Crystal  Space group  System  Theory  Remark  Result  lab value
pyrite-type PdN2  Pa-3  neutral Li interstitial, 48-atom cell  HSE06  -  calculated widest gap near the Fermi level 0.222 eV; calculated gap between filled and empty levels 0.000 eV  -
alpha-PbO2-type F2Mn  -  Al-on-Mn substitution (AlMn), 1 in 8  HSE06  doubtful: the moment doesn't fit the electron count, so bands are partly filled on this k-mesh  calculated widest gap near the Fermi level 4.273 eV; calculated gap between filled and empty levels 0.000 eV; net spin moment of the cell 5.25 μB; largest spin moment on one atom 4.682 μB  undoped F2Mn (rutile, P42/mnm): band gap 9.0 eV
magnesium cadmium zinc telluride (MgCd2Zn3Te6)  Pm  Ga-on-Zn substitution (GaZn) (site 3 of 3), 1 in 12  DD-r2SCANH  -  calculated widest gap near the Fermi level 1.012 eV; largest spin moment on one atom 0.201 μB  -
scheelite-type MoO4Sr  I41/a  Sn-on-Mo substitution (SnMo), 1 in 4  HSE12  doubtful  calculated widest gap near the Fermi level 2.813 eV  -
Cu2S2Se2SiZn  C2  Cl-on-S substitution (ClS), 10% Cl  AM05  -  calculated widest gap near the Fermi level 0.547 eV; calculated gap between filled and empty levels 0.000 eV  -
Rb2AsOF5  I4mm  -  r2SCAN  -  calculated widest gap near the Fermi level 4.242 eV; calculated gap between filled and empty levels 4.242 eV  -
Li2MnBr5  Cm  Ni substituting for Mn, 1 in 4  HSE06  -  calculated widest gap near the Fermi level 1.271 eV; calculated gap between filled and empty levels 1.271 eV; net spin moment of the cell 3 μB; largest spin moment on one atom 4.013 μB  -
NbO5Se  P1  Sc-on-Nb substitution (ScNb) (6-fold site), 1 in 4  r2SCAN+rVV10  -  calculated widest gap near the Fermi level 2.798 eV; calculated gap between filled and empty levels 2.798 eV  -
potassium palladium oxide (K2PdO2)  Cmc21  neutral O vacancy (VO) (7-fold site), 30-atom cell  HSE06  -  calculated widest gap near the Fermi level 2.291 eV; calculated gap between filled and empty levels 2.291 eV  -
Cl17PW6  Imm2  neutral F interstitial defect (F(i)), 24-atom cell  SOGGA11  doubtful: the cells may be in different spin or electronic states, so their differences needn't come from the stated change  calculated widest gap near the Fermi level 0.202 eV; calculated gap between filled and empty levels 0.202 eV  -
KTcO3  P21/m  neutral O vacancy (4-fold site), 30-atom cell  MS1  -  calculated widest gap near the Fermi level 1.346 eV; calculated gap between filled and empty levels 1.346 eV  -
ordered In0.75Ga0.25P0.5As0.5  Fmm2  neutral P vacancy (VP), 32-atom cell  HSE06  -  calculated widest gap near the Fermi level 0.690 eV; calculated gap between filled and empty levels 0.000 eV  -